Compound; Symmetry; System; Functional; Result
Ba2TlO3Br; P4/nmm; -; DFT-PBEsol; enthalpy of formation -1.99 eV atom⁻¹
Al1 Hf4 N4; I4/m; under 4 GPa; HSEsol+SOC; DOS near E_F (about ±0.2 eV) 0.349 states/eV per atom